formula; symmetry; system; experimental value; method; remark; result
rubidium hydride (RbH); Fm3̄m, No. 225; fixed KH cell; -; PBEsol; -; "mean electronic relative permittivity 3.192; long-wavelength refractive index (mean over directions) 1.787; birefringence (extraordinary less ordinary index) 0.000"
Al₃InAs₄; P4̄3m, No. 215; uniaxial [110] strain of +0.5%; -; PBE; doubtful; "mean electronic relative permittivity 10.85; long-wavelength refractive index (mean over directions) 3.295"
W2SeTe3; P3m1; -1.6% biaxial strain in the (0001) plane; -; PBE+D3(BJ); doubtful; "mean electronic relative permittivity 16.34; long-wavelength refractive index (mean over directions) 4.042"
ScAlN2; P3m1; at 9 GPa; -; LDA; -; mean electronic relative permittivity 5.922
Mg₂HfTiO₆; P4/mmm, No. 123; -; -; PBEsol; doubtful; "mean electronic relative permittivity 5.579; long-wavelength refractive index (mean over directions) 2.362"
VCoSi; F4̄3m, No. 216; +3% biaxial strain parallel to (001); -; PBEsol; doubtful; "mean electronic relative permittivity 28.89; long-wavelength refractive index (mean over directions) 5.375"
AlVC₂; P6₃mc, No. 186; -; -; PBEsol; doubtful; mean electronic relative permittivity 18.41
Ba₂HfO₄; I4/mmm, No. 139; -; -; PBEsol; -; "mean electronic relative permittivity 4.456; long-wavelength refractive index (mean over directions) 2.111; birefringence (extraordinary less ordinary index) 0.026"
SrZnAsF; P4/nmm; -; -; PBEsol; doubtful; "mean electronic relative permittivity 8.570; long-wavelength refractive index (mean over directions) 2.928"
rutile titania; -; +1.2% biaxial strain parallel to (001); unstrained TiO2 (rutile, P42/mnm): electronic permittivity = 7, refractive index = 2.616 (at 589 nm, lower of two principal indices); PBEsol; -; "mean electronic relative permittivity 7.891; long-wavelength refractive index (mean over directions) 2.809"
ScBN2; Cm; -; -; PBE; doubtful; mean electronic relative permittivity 7.079
caesium auride (CsAu); Pm3̄m, No. 221; -; -; LDA; doubtful; "mean electronic relative permittivity 7.131; long-wavelength refractive index (mean over directions) 2.671"
zinc silicon nitride (ZnSiN₂); R3m, No. 160; -2% biaxial strain parallel to (0001); -; PBE; doubtful; mean electronic relative permittivity 5.955
ScInN2; R-3m; +1.5% uniaxial strain along [0001]; -; PBEsol; -; mean electronic relative permittivity 9.435
ZnCdC₂O₆; R3̄, No. 148; -; -; LDA; -; "mean electronic relative permittivity 3.510; long-wavelength refractive index (mean over directions) 1.873; birefringence (extraordinary less ordinary index) -0.256"
CaPbTe2; P4/mmm; +0.8% biaxial strain in the (001) plane; -; PBE; doubtful; mean electronic relative permittivity 15.26
tantalum(V) oxide (Ta₂O₅); Cmmm, No. 65; relaxed from Cmmm; Ta2O5 (phase not stated): electronic permittivity = 4.84 (from refractive index squared); PBEsol; -; mean electronic relative permittivity 5.507
Al₄PAs₂Sb; Cm, No. 8; -; -; PBEsol; doubtful; "mean electronic relative permittivity 9.968; long-wavelength refractive index (mean over directions) 3.157"
InGa3Al2P6; P-4m2; -3% biaxial strain in the (110) plane; -; PBEsol; doubtful; "mean electronic relative permittivity 9.950; long-wavelength refractive index (mean over directions) 3.154"
Na4MgTe2Cl2; I4/mmm; -2.25% uniaxial strain along [110]; -; r2SCAN; -; mean electronic relative permittivity 4.031
LiAgF2; I-42d; -; -; PBE+D3(BJ); -; "mean electronic relative permittivity 2.763; long-wavelength refractive index (mean over directions) 1.662"
TlPbI3; Cmcm; +1.5% shear strain between [001] and [100]; -; PBE; -; "mean electronic relative permittivity 6.191; long-wavelength refractive index (mean over directions) 2.488"
c-boron nitride; -; -2.4% biaxial strain parallel to (001); unstrained BN (zincblende, F-43m): electronic permittivity = 4.5; revPBE+D3(BJ); -; mean electronic relative permittivity 4.592
thorium oxide sulfide (ThOS); P4/nmm, No. 129; -; -; PBEsol; doubtful; "mean electronic relative permittivity 7.571; long-wavelength refractive index (mean over directions) 2.752"